First-principles data

Task: estimate the r2SCAN+rVV10 result for 95.8ZrO2–4.2La2O3 glass (mol%) (remark: a learned potential made the glass).
Answer: high-frequency dielectric constant ε∞ 4.73 and zero-frequency dielectric constant 24.7

Task: estimate the HSE06 result for substitutional lead on the hafnium site in Hf33.33O66.67 glass (mean over sites) (remark: this method missed its lab check; a learned potential made the glass; only 1 of 5 sites gave a value).
Answer: vertical charge transition level above the VBM, charge 0 to +1 -0.19 eV and vertical CTL (0 → +1) depth from the CBM 5.80 eV